DFT results

Q: What does r2SCAN + T-matrix and Boltzmann transport give for a substitutional cobalt dopant in Si (charge state +1, free-carrier scattering neglected, defect concentration 1 × 10²⁰ cm⁻³) (remark: this method missed its lab check on dopants that give free carriers)?
A: The average phonon-defect relaxation rate 1/τ at 1 THz, mass mismatch only is 0.034 ns⁻¹, the average phonon-defect relaxation rate 1/τ at 1.5 THz, mass mismatch only is 0.20 ns⁻¹, the average phonon-defect relaxation rate 1/τ at 2 THz, mass mismatch only is 0.78 ns⁻¹, the average phonon-defect relaxation rate 1/τ at 3 THz, mass mismatch only is 11 ns⁻¹, the average phonon-defect relaxation rate 1/τ at 4 THz, mass mismatch only is 51 ns⁻¹ and the average phonon-defect relaxation rate 1/τ at 6 THz, mass mismatch only is 27 ns⁻¹.

Q: What does scalar-relativistic r2SCAN give for an isolated pair of neutral Xe and Ba atoms (lowest electronic state found)?
A: The energy gap between the two lowest electronic configurations found at 0.6 Å is 0.11 eV, the energy gap between the two lowest electronic configurations found at 0.8 Å is 0.23 eV, the energy gap between the two lowest electronic configurations found at 0.9 Å is 0.32 eV, the energy gap between the two lowest electronic configurations found at 1 Å is 0.76 eV, the energy gap between the two lowest electronic configurations found at 1.1 Å is 0.15 eV and the energy gap between the two lowest electronic configurations found at 1.2 Å is 0.39 eV.

Task: estimate the r2SCAN molecular dynamics result for a knocked-on oxygen atom in HfO$_2$ (monoclinic baddeleyite structure, axes a < b < c, β = 99°, bonded to 3 Hf, 192-atom cell at 0 K, kicked about 3° off the line of one of its bonds, towards that neighbour, 3° from pointing at a bonded neighbour, 68° from the c axis, on a line that passes 0.1 Å from the Hf atom 2.0 Å ahead) (remark: the pseudopotentials are a few % off in the closest collision).
Answer: peak kinetic energy of any non-PKA atom (32.6 eV recoil) 8.1 eV and peak kinetic energy of any non-PKA atom (35.7 eV recoil) 8.9 eV

Task: estimate the hybrid DFT (HSE06) result for O-vacancy defect near the interface of an amorphous Al$_2$O$_3$ film on amorphous InGaZnO$_4$ (2.0 Å from interface 1 in a-Al$_2$O$_3$, coordinated by 2 Al and 1 In) (remark: one site in one model; one charge is only metastable; a lower structure may be missing; this method missed its lab check; includes rebonding).
Answer: vertical charge transition level above the VBM of amorphous InGaZnO$_4$ (charge +1 → +2) 1.47 eV, structural relaxation energy after vertical charging, q = +1 to q = +2 1.99 eV and ΔQ between the relaxed geometries of charge states +2 and +1 13.0 amu^½ Å

Q: What does LAK ΔSCF on r2SCAN geometries give for an O atom (neighbours Ga at 1.83 Å (which has 4 O), In at 2.10 Å (6 O), In at 2.14 Å (5 O)) in amorphous multicomponent oxide with In, Ga and Zn cations in a mole ratio of 1:2:1 (quenched, defect-free, sample ID 4) (remark: not checked against measurements; a learned potential made the glass)?
A: The ΔBE(O 1s) relative to the O mean in the defect-free film is -0.04 eV.

Task: estimate the HSE06 on r2SCAN geometries result for a Zn atom (bonded to 4 O; 3.79 Å from the defect) at an O vacancy (charge 0; the missing O was bonded to 2 Ga and 1 Zn; nearest metals Ga at 1.6 Å, Ga at 1.6 Å, Zn at 2.4 Å, Zn at 3.2 Å and Zn at 3.6 Å) in amorphous In-Ga-Zn oxide (In:Ga:Zn = 1:1:2) (remark: such values missed their lab check; a learned potential made the glass).
Answer: ⁶⁷Zn quadrupolar coupling constant C_Q 14.1 MHz

Q: What does r2SCAN with a full core hole give for an O atom (neighbours Zn at 1.95 Å (which has 5 O), In at 2.04 Å (5 O), In at 2.12 Å (6 O); 2.78 Å from the defect) at an O vacancy (charge 0; the missing O was bonded to 4 In; nearest metals In at 2.2 Å, In at 2.2 Å, In at 2.4 Å, In at 2.4 Å and In at 3.1 Å) in amorphous multicomponent oxide with In, Ga and Zn cations in a mole ratio of 4:2:3 (remark: such values missed their lab check; a learned potential made the glass)?
A: The defect-induced shift of the same atom's O K-edge onset is -0.93 eV and the centre-of-gravity shift of the O K-edge absorption spectrum with respect to the same atom in the defect-free cell is 0.13 eV.

Q: What does RPBE//rev-vdW-DF2 give for the surface reaction CH$_3$N(C)CHCH$_2$N(CH$_2$)CH$_2$_ads → CH$_3$N(C)CHCH$_2$_ads + CH$_2$NCH$_2$_ads at the Al/Co-terminated (110) surface of CoAl?
A: The E$_a$ from the adsorbed reactant is 0.83 eV.

Task: estimate the r2SCAN ΔSCF on HSE06 geometries result for an N atom (bonded to 4 Ga at 1.91 to 1.97 Å; 2.4 Å from the defect's centre; 6.1 Å into the GaN from the interface at the N face (000-1) of GaN) at interstitial H (charge -1; 5.5 Å into the GaN from the interface at the Ga face (0001) of GaN) in a stack of epitaxial Al$_{0.25}$Ga$_{0.75}$N constrained to the in-plane lattice of its GaN(0001) substrate (remark: atoms' shifts narrowly missed their lab check; one small model of the interface; the alloy is an ordered stand-in).
Answer: N 1s core-level shift (CLS) from the mean binding energy inside the GaN in the absence of the defect -0.79 eV

Task: estimate the ωB97M-V/SMD//B3LYP-D4 result for the aqueous cleavage of the Si-O bond of Si(OH)3-OSi(OH)3 (a cluster model of SiO2) by water (helped by H3PO4) (3 further explicit waters, etchant at 1 mol/L, associative path) (remark: this method missed its lab check).
Answer: Gibbs free energy of the reactant complex relative to the separated reactants at 25 °C 0.3 kJ mol⁻¹, first transition-state free energy referenced to the reactants at infinite separation (silicon–oxygen bond formation, 25 °C) 60.3 kJ mol⁻¹, ΔG(INT1, adduct) at 25 °C relative to separated reactants 58.2 kJ mol⁻¹, relative Gibbs energy of transition state 3 (Si-O cleavage and 2 H transfers, separated reactants = 0, 25 °C) 90.8 kJ mol⁻¹ and ΔG(separated reactants → product complex) at 25 °C 18.1 kJ mol⁻¹

Task: estimate the DFT (r2SCAN) result for Zn/Hf co-substituted wurtzite GaN with cation-site fractions of 16.7% Zn and 16.7% Hf (film orientation (0001), +2% biaxial strain, Ga$_{32}$Zn$_8$Hf$_8$N$_{48}$ simulation cell, one quasi-random structure) (remark: not checked against measurements).
Answer: a-axis length 3.331 Å and c-axis lattice parameter 5.141 Å

Q: What does rev-vdW-DF2//r2SCAN+rVV10 give for a full inhibitor layer of trimethoxy(propyl)silane (bound by Si(nPr)(OMe)3 + H* → SiC5H13O2* + CH4O) on amorphous SiO2 with 4.1 OH per nm² (1.45 nm² cell, 2.8 molecules per nm²) (remark: r2SCAN+rVV10 missed its lab check on layers' densities and losses; one patch of a glass that a learned potential made; the slab has a lower form; this layer may not form)?
A: The mean reaction energy per molecule is -0.58 eV and the adsorption reaction energy of the weakest-bound molecule in the layer (negative = exothermic) is -0.59 eV.

Task: estimate the TASK result for interstitial H near the interface of Al2O3 on GaN(0001) (5.1 Å into the GaN from interface 2, the N face, (000-1), of GaN against Al2O3, bonded to 1 N at charge +1, bonded to 3 Ga at charge -1) (remark: one site in one model; the same calculation in HSE06 missed its lab check).
Answer: effective correlation energy U (negative for negative-U behavior), charge state 0 -2.13 eV

Task: estimate the DFT (LDA) result for wurtzite AlN with Lu on 8.33% of the cation sites ((0001) film at -3% biaxial strain, one quasi-random Al44Lu4N48 cell, uniform polarization reversal through the layered hexagonal structure) (remark: not checked against measurements).
Answer: polarisation switching barrier 638.6 meV per formula unit, energy of the switched state relative to the initial state, with the dopant sites unchanged 0.2 meV per formula unit and P$_s$ along c (ΔP/2) 145.3 μC/cm²

Q: What does CCSD(T)//ωB97X-D3(BJ) give for the gas-phase dissociation (CF3)2CHOH → CF3CH(CF2)OH + F (parent molecule: hexafluoroisopropanol) (remark: not checked against measurements)?
A: The bond strength (BDE, 0 K) is 5.35 eV.

Task: estimate the DFT (r2SCAN) result for an added hydrogen atom in amorphous Ti$_{42}$Si$_8$N$_{50}$ (in one cell, at the highest saddle of the easiest endless path, with nearby atoms N 1.51, Ti 1.88, Si 1.94 Å away, without zero-point energy) (remark: not checked against measurements; the glass itself settled at a site, which makes this unsure; for H in metallic glasses such barriers are mostly above the measured ones; a learned potential made the glass).
Answer: diffusivity activation energy (E$_a$) 1.78 eV

Task: estimate the B2GP-PLYP-D3(BJ)//ωB97X-D3(BJ) result for the gas-phase dissociative electron attachment e⁻ + Zr(NH2)(NMe2) → Zr(NMe2) + NH2⁻ (remark: not checked against measurements; a ground state's spin is unsure).
Answer: 0 K thermochemical threshold energy 3.60 eV

Q: What does transition-state theory on HSE06-D3(BJ)//r2SCAN+rVV10 give for MoCl5 adsorbed on a full inhibitor layer of (dimethylamino)dimethyl(octyl)silane (bound by SiMe2(nOct)(NMe2) + H* → SiC10H23* + C2H7N; 2.7 per nm²), less one molecule per cell, on amorphous Al2O3 with 7.2 OH per nm² (1.11 nm² cell) (remark: not checked against measurements; energies may be too low, as the slab itself rearranged; it binds more strongly between the inhibitors; one patch of a glass that a learned potential made; rates may be too high at low temperature; the slab has a lower form; with estimated vibrations)?
A: The activation energy for molecular desorption from the Arrhenius equation at 400 °C is 0.85 eV, the log10 of the rate constant for non-dissociative desorption in s⁻¹ at 250 °C is 8.3, the log10 of the rate constant for non-dissociative desorption in s⁻¹ at 400 °C is 10.2 and the log10 of the rate constant for non-dissociative desorption in s⁻¹ at 550 °C is 11.3.

Q: What does r2SCAN+rVV10//rev-vdW-DF2 give for the reaction Al(CH$_3$)$_2$F* → Al(CH$_3$)F* + CH$_3$* on Al-terminated γ-TiAl(110) (remark: the same calculation in rev-vdW-DF2 missed its lab check; the slab's lower magnetic state isn't used; the top lies below the separated reactants or products)?
A: The E$_a$ from the adsorbed reactant is 0.09 eV and the saddle-point energy with respect to the gaseous reactant is -1.57 eV.

Q: What does HISS give for a-In-Zn-O (In:Zn = 5:1) containing an O_i defect (at a site where it rests at charge 0 as a peroxide ion, with O bonded to Zn at 1.98 Å, Zn at 2.05 Å, In at 2.22 Å, and O bonded to Zn at 2.01 Å, In at 2.42 Å, In at 2.44 Å, Fermi level at the conduction band minimum, against ½O2) (remark: a learned potential made the glass; not checked against measurements, and a related check on crystals missed; a single hole may be bound too weakly; one site in one model)?
A: The E^f (q = -1) is 0.27 eV.

Task: estimate the CCSD(T)//ωB97X-D3(BJ) result for dissociative electron attachment to gas-phase SnH$_2$ yielding H⁻ and SnH (remark: not checked against measurements).
Answer: 0 K thermochemical threshold energy 1.86 eV

Q: What does r2SCAN on r2SCAN+rVV10 geometries give for a slab model of the orthorhombic Pca21 Hf$_{0.5}$Zr$_{0.5}$O$_2$ (101) surface (free-standing, 8 cation layers) (polar along c, Hf and Zr ordered in alternate layers, after adsorption of 2 H$_2$O on each face of the 37 Å² cell) (remark: not checked against measurements)?
A: The energy of the parent bulk crystal relative to the bulk monoclinic (P21/c) phase is 54.6 meV per cation.

Task: estimate the r2SCAN+rVV10 result for AlEt3 adsorbed on a free sheet of graphene (coverage 0.77 × 10¹⁴ cm⁻², molecular state).
Answer: energy cost of deforming the surface to its adsorbed geometry 0.00 eV, E$_{def}$(adsorbate) 0.02 eV, interaction term of the adsorption energy, with adsorbate and surface in their deformed geometries -0.71 eV and nonlocal dispersion contribution to the adsorption energy -0.44 eV

Q: What does DFT-PBEsol give for magnesium substituting for titanium in C54 TiSi$_2$ in No. 70 (remark: not checked against measurements)?
A: The lowest eigenvalue of the elastic dipole tensor (positive for lattice expansion) is 2.6 eV, the median of the three elastic dipole tensor eigenvalues (positive when the crystal tends to expand) is 4.5 eV and the highest principal component of the elastic dipole tensor, P$_{max}$ (positive for expansion of the host) is 9.1 eV.